Computed values

formula; space group; functional; RPA underestimation of the cohesive energy [eV atom⁻¹]
B24As3P; R3m; derived from diffusion Monte Carlo on cohesion (with LDA's fixed nodes) and from the RPA on formation and cohesion (on r2SCAN's orbitals); 0.35